| Compound | Symmetry | Case | Method | Remark | Gallium-69 contact hyperfine constant [MHz] | Axial hyperfine coupling constant b of ⁶⁹Ga (with A∥ = a + 2b) [MHz] |
|---|---|---|---|---|---|---|
| GaN | - | S_{N}–Mn_{Ga} center, charge +1, spin 2, about Cs symmetry, nucleus: Ga with 4 N at 1.94 to 1.96 Å, 3.29 Å from the atom with the most spin, mean of 2 alike | PBEsol on HSE06 geometries | the isotropic part lacks core polarization | 23.0 | 1.17 |
| β-Ga2O3 | #12 | Zr_{Ga}–Li_{Ga} center, charge +1, spin 1, on the Ga site with 4 O at a mean 1.84 Å and the Ga site with 6 O at a mean 2.00 Å, about C1 symmetry, nucleus: Ga with 6 O at 1.93 to 2.06 Å, 2.01 Å from the atom with the most spin | HSE06 | the isotropic part lacks core polarization | -33.2 | -0.45 |